{"compound": "L12 PuPd3", "space_group": "Pm-3m", "system": "(1 1 1) slab, 4.7 Å film", "method": "MS0", "density of states within about 0.2 eV of the Fermi level [states/eV per atom]": 6.444}
{"compound": "La2AlSi", "space_group": "P21/m", "system": "(1 1 0) slab, 10.0 Å film", "method": "AM05", "density of states within about 0.2 eV of the Fermi level [states/eV per atom]": 0.757}